First-principles data

* hexagonal TaN (P-6m2), Fe substituting for N: optB86b-vdW on r²SCAN geometries Fe site moment, m(Fe) 0 Bohr magnetons